Calculations on an O atom (neighbours Zn at 1.86 Å (which has 4 O), Zn at 2.00 Å (4 O), Zn at 2.02 Å (5 O), In at 2.09 Å (5 O)) in amorphous In-Zn mixed oxide with a molar In-to-Zn ratio of 1:1 (quenched structure 6, no defects, broadening of 1 eV, energy axis shifted so the ZnO peak matches experiment) with r2SCAN with half a core hole (remark: not checked against measurements; a learned potential made the glass) yield an O K-edge σ_abs at peak 1 of 2 of 1.13 Mb and a maximum cross-section σ_max of O K-edge absorption peak 2 of 2 of 1.04 Mb.
Calculations on an O atom (neighbours Ga at 1.81 Å (which has 4 O), Ga at 1.85 Å (4 O), Zn at 1.93 Å (4 O)) in amorphous Ga-Zn mixed oxide with a molar Ga-to-Zn ratio of 2:1 (quenched structure 1, no defects, broadening of 1 eV, energy axis shifted so the ZnO peak matches experiment) with r2SCAN with half a core hole (remark: not checked against measurements; a learned potential made the glass) yield an O K-edge σ_abs at peak 1 of 2 of 1.47 Mb and a maximum cross-section σ_max of O K-edge absorption peak 2 of 2 of 0.54 Mb.
With LAK with a full core hole on r2SCAN geometries, we obtain for an O atom (neighbours Ga at 1.84 Å (which has 4 O), Zn at 1.90 Å (4 O), Zn at 1.96 Å (4 O)) in amorphous Ga-Zn mixed oxide with a molar Ga-to-Zn ratio of 1:1 (quenched structure 5, no defects, broadening of 1 eV, energy axis shifted so the ZnO peak matches experiment) (remark: not checked against measurements; a learned potential made the glass) an O K-edge σ_abs at peak 1 of 3 of 1.08 Mb, a maximum cross-section σ_max of O K-edge absorption peak 2 of 3 of 0.88 Mb and an O K-edge XANES intensity at the top of peak 3 of 3 (as a cross section) of 0.44 Mb.
Calculations on an O atom (neighbours Ga at 1.88 Å (which has 4 O), Zn at 1.95 Å (4 O), Zn at 1.99 Å (4 O), Zn at 2.01 Å (5 O)) in amorphous Ga-Zn mixed oxide with a molar Ga-to-Zn ratio of 1:5 (quenched structure 3, no defects, broadening of 1 eV, energy axis shifted so the ZnO peak matches experiment) with r2SCAN with a full core hole (remark: not checked against measurements; a learned potential made the glass) yield an O K-edge σ_abs at peak 1 of 3 of 0.96 Mb, a maximum cross-section σ_max of O K-edge absorption peak 2 of 3 of 1.02 Mb and an O K-edge XANES intensity at the top of peak 3 of 3 (as a cross section) of 0.52 Mb.
With r2SCAN with a full core hole, we obtain for an O atom (neighbours Ga at 1.96 Å (which has 4 O), In at 2.19 Å (5 O), In at 2.21 Å (5 O), In at 2.25 Å (5 O); 2.71 Å from the defect) at an O vacancy (charge +2; the missing O was bonded to 2 In, 1 Ga and 1 Zn; nearest metals Ga at 2.1 Å, In at 2.2 Å, In at 2.7 Å, Zn at 2.9 Å and Ga at 3.1 Å) in amorphous InGaZnO4 of low density (4.75 g/cm³) (1 eV broadening, energy scale calibrated to ZnO's measured peak) (remark: not checked against measurements; a learned potential made the glass; includes a lasting rearrangement of the glass) an O K-edge σ_abs at peak 1 of 3 of 1.48 Mb, a maximum cross-section σ_max of O K-edge absorption peak 2 of 3 of 0.80 Mb and an O K-edge XANES intensity at the top of peak 3 of 3 (as a cross section) of 0.53 Mb.
Calculations on an O atom (neighbours In at 2.03 Å (which has 6 O), In at 2.08 Å (5 O), In at 2.08 Å (6 O)) in amorphous 2:1:3 indium-gallium-zinc oxide (quenched structure 4, no defects, broadening of 1 eV, energy axis shifted so the ZnO peak matches experiment) with r2SCAN with a full core hole (remark: not checked against measurements; a learned potential made the glass) yield an O K-edge σ_abs at peak 1 of 2 of 1.08 Mb and a maximum cross-section σ_max of O K-edge absorption peak 2 of 2 of 0.79 Mb.
Calculations on an O atom (neighbours In at 2.13 Å (which has 5 O), In at 2.21 Å (5 O), In at 2.22 Å (6 O), In at 2.23 Å (6 O)) in amorphous In-Zn oxide (In:Zn = 5:1) (defect-free, quenched sample 7, 1 eV broadening, energy scale calibrated to ZnO's measured peak) with LAK with a full core hole on r2SCAN geometries (remark: not checked against measurements; a learned potential made the glass) yield an O K-edge σ_abs at peak 1 of 3 of 1.20 Mb, a maximum cross-section σ_max of O K-edge absorption peak 2 of 3 of 0.76 Mb and an O K-edge XANES intensity at the top of peak 3 of 3 (as a cross section) of 0.41 Mb.
With r2SCAN with half a core hole, we obtain for an O atom (neighbours Ga at 1.82 Å (which has 4 O), In at 2.13 Å (6 O), In at 2.31 Å (5 O); 2.36 Å from the defect) at an O vacancy (charge 0; the missing O was bonded to 2 Ga and 1 Zn; nearest metals Ga at 1.4 Å, Ga at 1.5 Å, Zn at 2.1 Å, Ga at 2.8 Å and Ga at 3.7 Å) in amorphous 2:1:1 indium-gallium-zinc oxide (spectral broadening 1 eV, measured ZnO peak used as the energy calibration standard) (remark: not checked against measurements; a learned potential made the glass) a X-ray absorption cross section at the single peak of the oxygen K edge of 1.20 Mb.
Calculations on an O atom (neighbours Ga at 1.83 Å (which has 4 O), Ga at 1.89 Å (5 O), Ga at 1.98 Å (5 O)) in amorphous Ga-Zn mixed oxide with a molar Ga-to-Zn ratio of 5:1 (defect-free cell from quench 1, reconstructed into a lower-energy geometry, 1 eV spectral smearing, energy scale anchored to the experimental peak of ZnO) with LAK with a full core hole on r2SCAN geometries (remark: not checked against measurements; a learned potential made the glass) yield an O K-edge σ_abs at peak 1 of 2 of 1.07 Mb and a maximum cross-section σ_max of O K-edge absorption peak 2 of 2 of 0.82 Mb.
With r2SCAN with a full core hole, we obtain for an O atom (neighbours Zn at 1.92 Å (which has 4 O), In at 2.05 Å (5 O), In at 2.12 Å (5 O); 2.5 Å from the defect) at an O vacancy (charge +2; the missing O was bonded to 3 In and 1 Zn; nearest metals In at 2.3 Å, In at 2.5 Å, In at 2.6 Å, In at 2.8 Å and Zn at 2.9 Å) in amorphous In-Zn mixed oxide with a molar In-to-Zn ratio of 2:1 (spectral broadening 1 eV, measured ZnO peak used as the energy calibration standard) (remark: not checked against measurements; a learned potential made the glass; includes a lasting rearrangement of the glass) an O K-edge σ_abs at peak 1 of 5 of 0.81 Mb, a maximum cross-section σ_max of O K-edge absorption peak 2 of 5 of 0.78 Mb, an O K-edge XANES intensity at the top of peak 3 of 5 (as a cross section) of 0.66 Mb, a peak absorption cross section σ_peak at the oxygen K edge (4th peak out of 5) of 0.53 Mb and a peak absorption cross section σ_peak at the oxygen K edge (5th peak out of 5) of 0.39 Mb.
Calculations on an O atom (of a hydroxyl; neighbours Ga at 1.89 Å (which has 4 O), Ga at 2.03 Å (6 O); H at 0.974 Å; 0.97 Å from the defect) at interstitial H (charge +1; as a hydroxyl; nearest metals Ga at 2.3 Å, Ga at 2.5 Å, Ga at 2.5 Å, Ga at 2.7 Å and Ga at 3.2 Å) in amorphous In-Ga mixed oxide with a molar In-to-Ga ratio of 1:5 (spectral broadening 1 eV, measured ZnO peak used as the energy calibration standard) with r2SCAN with a full core hole (remark: not checked against measurements; a learned potential made the glass) yield an O K-edge σ_abs at peak 1 of 3 of 1.57 Mb, a maximum cross-section σ_max of O K-edge absorption peak 2 of 3 of 1.04 Mb and an O K-edge XANES intensity at the top of peak 3 of 3 (as a cross section) of 0.58 Mb.
With r2SCAN with a full core hole, we obtain for an O atom (neighbours In at 2.03 Å (which has 4 O), Zn at 2.07 Å (5 O), In at 2.08 Å (5 O); 2.81 Å from the defect) at an O vacancy (charge 0; the missing O was bonded to 4 In; nearest metals In at 2.0 Å, In at 2.1 Å, In at 2.5 Å, In at 2.7 Å and Ga at 3.4 Å) in amorphous 4:1:1 indium-gallium-zinc oxide (spectral broadening 1 eV, measured ZnO peak used as the energy calibration standard) (remark: not checked against measurements; a learned potential made the glass) an O K-edge σ_abs at peak 1 of 2 of 0.87 Mb and a maximum cross-section σ_max of O K-edge absorption peak 2 of 2 of 0.44 Mb.
With r2SCAN with half a core hole, we obtain for an O atom (neighbours Ga at 1.84 Å (which has 4 O), In at 2.14 Å (6 O), In at 2.15 Å (5 O)) in amorphous In-Ga mixed oxide with a molar In-to-Ga ratio of 2:1 (quenched structure 3, no defects, broadening of 1 eV, energy axis shifted so the ZnO peak matches experiment) (remark: not checked against measurements; a learned potential made the glass) an O K-edge σ_abs at peak 1 of 3 of 1.21 Mb, a maximum cross-section σ_max of O K-edge absorption peak 2 of 3 of 1.20 Mb and an O K-edge XANES intensity at the top of peak 3 of 3 (as a cross section) of 0.73 Mb.
With LAK with a full core hole on r2SCAN geometries, we obtain for an O atom (neighbours In at 2.11 Å (which has 6 O), In at 2.20 Å (5 O), In at 2.24 Å (5 O), In at 2.29 Å (6 O)) in amorphous In-Ga mixed oxide with a molar In-to-Ga ratio of 1:2 (quenched structure 2, no defects, broadening of 1 eV, energy axis shifted so the ZnO peak matches experiment) (remark: not checked against measurements; a learned potential made the glass) an O K-edge σ_abs at peak 1 of 4 of 0.98 Mb, a maximum cross-section σ_max of O K-edge absorption peak 2 of 4 of 0.68 Mb, an O K-edge XANES intensity at the top of peak 3 of 4 (as a cross section) of 0.72 Mb and a peak absorption cross section σ_peak at the oxygen K edge (4th peak out of 4) of 0.39 Mb.
With LAK with a full core hole on r2SCAN geometries, we obtain for an O atom (neighbours Zn at 1.95 Å (which has 4 O), Zn at 2.01 Å (5 O), Zn at 2.04 Å (4 O), Zn at 2.07 Å (4 O)) in amorphous 5:1:6 indium-gallium-zinc oxide (quenched structure 5, no defects, broadening of 1 eV, energy axis shifted so the ZnO peak matches experiment) (remark: not checked against measurements; a learned potential made the glass) a X-ray absorption cross section at the single peak of the oxygen K edge of 1.14 Mb.
Calculations on an O atom (neighbours In at 2.10 Å (which has 5 O), In at 2.12 Å (5 O), In at 2.16 Å (6 O)) in amorphous 3:1:1 indium-gallium-zinc oxide (quenched structure 8, no defects, broadening of 1 eV, energy axis shifted so the ZnO peak matches experiment) with r2SCAN with a full core hole (remark: not checked against measurements; a learned potential made the glass) yield an O K-edge σ_abs at peak 1 of 5 of 0.87 Mb, a maximum cross-section σ_max of O K-edge absorption peak 2 of 5 of 0.81 Mb, an O K-edge XANES intensity at the top of peak 3 of 5 (as a cross section) of 0.66 Mb, a peak absorption cross section σ_peak at the oxygen K edge (4th peak out of 5) of 0.70 Mb and a peak absorption cross section σ_peak at the oxygen K edge (5th peak out of 5) of 0.47 Mb.
With LAK with a full core hole on r2SCAN geometries, we obtain for an O atom (neighbours Ga at 1.84 Å (which has 4 O), Zn at 1.91 Å (4 O), Zn at 1.93 Å (4 O)) in amorphous 1:1:2 indium-gallium-zinc oxide (quenched structure 5, no defects, broadening of 1 eV, energy axis shifted so the ZnO peak matches experiment) (remark: not checked against measurements; a learned potential made the glass) a X-ray absorption cross section at the single peak of the oxygen K edge of 1.00 Mb.
With r2SCAN with a full core hole, we obtain for an O atom (of a hydroxyl; neighbours In at 2.09 Å (which has 5 O), In at 2.19 Å (6 O); H at 0.985 Å; 0.98 Å from the defect) at interstitial H (charge +1; as a hydroxyl; nearest metals In at 2.5 Å, In at 2.7 Å, In at 2.7 Å, In at 2.9 Å and Ga at 2.9 Å) in amorphous 3:2:1 indium-gallium-zinc oxide (spectral broadening 1 eV, measured ZnO peak used as the energy calibration standard) (remark: not checked against measurements; a learned potential made the glass) an O K-edge σ_abs at peak 1 of 2 of 1.38 Mb and a maximum cross-section σ_max of O K-edge absorption peak 2 of 2 of 0.34 Mb.
Calculations on an O atom (neighbours Ga at 1.91 Å (which has 5 O), Zn at 1.95 Å (4 O), Zn at 1.98 Å (4 O), In at 2.20 Å (6 O)) in amorphous 2:3:1 indium-gallium-zinc oxide (quenched structure 3, no defects, broadening of 1 eV, energy axis shifted so the ZnO peak matches experiment) with r2SCAN with half a core hole (remark: not checked against measurements; a learned potential made the glass) yield an O K-edge σ_abs at peak 1 of 2 of 1.23 Mb and a maximum cross-section σ_max of O K-edge absorption peak 2 of 2 of 1.19 Mb.
Calculations on an O atom (neighbours Zn at 1.95 Å (which has 4 O), In at 2.09 Å (5 O), In at 2.16 Å (6 O), In at 2.32 Å (6 O)) in amorphous In-Zn mixed oxide with a molar In-to-Zn ratio of 1:3 (quenched structure 7, no defects, broadening of 1 eV, energy axis shifted so the ZnO peak matches experiment) with r2SCAN with a full core hole (remark: not checked against measurements; a learned potential made the glass) yield an O K-edge σ_abs at peak 1 of 4 of 0.79 Mb, a maximum cross-section σ_max of O K-edge absorption peak 2 of 4 of 0.78 Mb, an O K-edge XANES intensity at the top of peak 3 of 4 (as a cross section) of 0.74 Mb and a peak absorption cross section σ_peak at the oxygen K edge (4th peak out of 4) of 0.84 Mb.
With r2SCAN with half a core hole, we obtain for an O atom (neighbours Zn at 2.01 Å (which has 4 O), Zn at 2.04 Å (5 O), In at 2.16 Å (6 O), In at 2.17 Å (5 O)) in amorphous In-Zn oxide (In:Zn = 1:2) (defect-free, quenched sample 6, 1 eV broadening, energy scale calibrated to ZnO's measured peak) (remark: not checked against measurements; a learned potential made the glass) an O K-edge σ_abs at peak 1 of 3 of 0.80 Mb, a maximum cross-section σ_max of O K-edge absorption peak 2 of 3 of 1.03 Mb and an O K-edge XANES intensity at the top of peak 3 of 3 (as a cross section) of 1.11 Mb.
Calculations on an O atom (neighbours Ga at 1.92 Å (which has 5 O), Zn at 1.93 Å (4 O), Zn at 1.94 Å (4 O)) in amorphous Ga-Zn mixed oxide with a molar Ga-to-Zn ratio of 1:2 (quenched structure 2, no defects, broadening of 1 eV, energy axis shifted so the ZnO peak matches experiment) with LAK with a full core hole on r2SCAN geometries (remark: not checked against measurements; a learned potential made the glass) yield an O K-edge σ_abs at peak 1 of 3 of 1.00 Mb, a maximum cross-section σ_max of O K-edge absorption peak 2 of 3 of 0.65 Mb and an O K-edge XANES intensity at the top of peak 3 of 3 (as a cross section) of 0.51 Mb.
With r2SCAN with a full core hole, we obtain for an O atom (neighbours Ga at 1.86 Å (which has 4 O), Ga at 1.88 Å (4 O), Zn at 1.90 Å (3 O); 2.85 Å from the defect) at an O vacancy (charge +2; the missing O was bonded to 1 In, 1 Ga and 2 Zn; nearest metals Ga at 2.5 Å, In at 2.6 Å, Zn at 2.6 Å, Zn at 3.4 Å and Ga at 3.5 Å) in amorphous 1:2:1 indium-gallium-zinc oxide (spectral broadening 1 eV, measured ZnO peak used as the energy calibration standard) (remark: not checked against measurements; a learned potential made the glass) an O K-edge σ_abs at peak 1 of 2 of 1.20 Mb and a maximum cross-section σ_max of O K-edge absorption peak 2 of 2 of 0.85 Mb.
With r2SCAN with half a core hole, we obtain for an O atom (neighbours Zn at 1.92 Å (which has 5 O), Zn at 1.93 Å (4 O), Zn at 1.95 Å (4 O), Zn at 2.06 Å (5 O)) in amorphous In-Zn mixed oxide with a molar In-to-Zn ratio of 1:5 (quenched structure 1, no defects, broadening of 1 eV, energy axis shifted so the ZnO peak matches experiment) (remark: not checked against measurements; a learned potential made the glass) an O K-edge σ_abs at peak 1 of 3 of 1.24 Mb, a maximum cross-section σ_max of O K-edge absorption peak 2 of 3 of 0.94 Mb and an O K-edge XANES intensity at the top of peak 3 of 3 (as a cross section) of 0.61 Mb.
Calculations on an O atom (of a hydroxyl; neighbours In at 2.21 Å (which has 5 O), In at 2.26 Å (6 O), In at 2.37 Å (6 O); H at 0.966 Å; 0.97 Å from the defect) at interstitial H (charge +1; as a hydroxyl; nearest metals Ga at 2.7 Å, In at 2.8 Å, In at 2.8 Å, In at 2.8 Å and Zn at 2.9 Å) in amorphous In-Ga-Zn oxide (In:Ga:Zn = 3:1:2) (1 eV broadening, energy scale calibrated to ZnO's measured peak) with r2SCAN with half a core hole (remark: not checked against measurements; a learned potential made the glass; includes a lasting rearrangement of the glass) yield an O K-edge σ_abs at peak 1 of 3 of 1.12 Mb, a maximum cross-section σ_max of O K-edge absorption peak 2 of 3 of 0.88 Mb and an O K-edge XANES intensity at the top of peak 3 of 3 (as a cross section) of 0.70 Mb.
With r2SCAN with half a core hole, we obtain for an O atom (neighbours Ga at 1.84 Å (which has 4 O), Ga at 2.08 Å (5 O), In at 2.18 Å (6 O)) in amorphous In-Ga-Zn oxide (In:Ga:Zn = 1:3:2) (defect-free, quenched sample 6, 1 eV broadening, energy scale calibrated to ZnO's measured peak) (remark: not checked against measurements; a learned potential made the glass) an O K-edge σ_abs at peak 1 of 2 of 1.28 Mb and a maximum cross-section σ_max of O K-edge absorption peak 2 of 2 of 0.89 Mb.
Calculations on an O atom (of a hydroxyl; neighbours Ga at 2.11 Å (which has 6 O), In at 2.18 Å (6 O), In at 2.51 Å (6 O); H at 1.008 Å; 1.01 Å from the defect) at interstitial H (charge +1; as a hydroxyl; nearest metals Ga at 2.5 Å, In at 2.5 Å, In at 2.6 Å, Ga at 2.7 Å and In at 2.8 Å) in amorphous 4:2:3 indium-gallium-zinc oxide (spectral broadening 1 eV, measured ZnO peak used as the energy calibration standard) with r2SCAN with half a core hole (remark: not checked against measurements; a learned potential made the glass) yield an O K-edge σ_abs at peak 1 of 2 of 0.70 Mb and a maximum cross-section σ_max of O K-edge absorption peak 2 of 2 of 1.69 Mb.
Calculations on an O atom (neighbours Ga at 1.81 Å (which has 4 O), In at 2.09 Å (6 O), In at 2.13 Å (5 O)) in amorphous In-Ga mixed oxide with a molar In-to-Ga ratio of 3:1 (quenched structure 6, no defects, broadening of 1 eV, energy axis shifted so the ZnO peak matches experiment) with LAK with a full core hole on r2SCAN geometries (remark: not checked against measurements; a learned potential made the glass) yield an O K-edge σ_abs at peak 1 of 5 of 1.27 Mb, a maximum cross-section σ_max of O K-edge absorption peak 2 of 5 of 0.74 Mb, an O K-edge XANES intensity at the top of peak 3 of 5 (as a cross section) of 0.74 Mb, a peak absorption cross section σ_peak at the oxygen K edge (4th peak out of 5) of 0.50 Mb and a peak absorption cross section σ_peak at the oxygen K edge (5th peak out of 5) of 0.47 Mb.
Calculations on an O atom (neighbours Ga at 1.86 Å (which has 4 O), Zn at 1.95 Å (4 O), Zn at 1.95 Å (4 O)) in amorphous In-Ga-Zn oxide (In:Ga:Zn = 1:1:4) (defect-free, quenched sample 5, 1 eV broadening, energy scale calibrated to ZnO's measured peak) with r2SCAN with half a core hole (remark: not checked against measurements; a learned potential made the glass) yield an O K-edge σ_abs at peak 1 of 2 of 1.01 Mb and a maximum cross-section σ_max of O K-edge absorption peak 2 of 2 of 1.37 Mb.
Calculations on an O atom (neighbours Ga at 1.92 Å (which has 5 O), In at 2.11 Å (5 O), In at 2.23 Å (6 O), In at 2.40 Å (4 O); 2.73 Å from the defect) at an O vacancy (charge 0; the missing O was bonded to 2 In and 1 Ga; nearest metals Ga at 1.6 Å, In at 2.0 Å, In at 2.3 Å, In at 3.6 Å and In at 3.7 Å) in amorphous In-Ga oxide (In:Ga = 1:1) (1 eV broadening, energy scale calibrated to ZnO's measured peak) with LAK with a full core hole on r2SCAN geometries (remark: not checked against measurements; a learned potential made the glass) yield an O K-edge σ_abs at peak 1 of 2 of 1.04 Mb and a maximum cross-section σ_max of O K-edge absorption peak 2 of 2 of 0.63 Mb.